Computed values

r2SCAN predicts that BaRh$_{2}$Si$_{9}$ (#15) has a D$_{calc}$ of 4.75 g/cm3, an energy above the lowest-energy combination of other phases of 11 meV/atom and an E$_{coh}$ of 4.97 eV per atom.
DD-r²SCANH predicts that F$_{4}$H$_{7}$N (#161) has a DD-r2SCANH minimum direct gap minus fundamental gap of 0.03 eV.